Simulation summary

Compound  Symmetry  Case  Method  Remark  Result
In3Ga5Se6S2  Pm  Zn(Ga) (site 4 of 5), 1 of 10 replaced  rVV10  -  substitution energy E_sub 0.39 eV
DyCd  Pm-3m  (110) surface, 5.3 Å film  DFT (PBEsol)  -  net spin moment 2.36 Bohr magnetons per atom
SrPd4In  F-43m  Co(Pd), 1 of 16 replaced  TM  doubtful: it includes the strain energy of another functional's geometry  substitution energy E_sub 1.04 eV
Mg2In5Bi  Pbam  v(Mg)^{0}, supercell size: 32 atoms, reference: pure elements  SG4  doubtful: it includes the strain energy of another functional's geometry  ΔEf 0.60 eV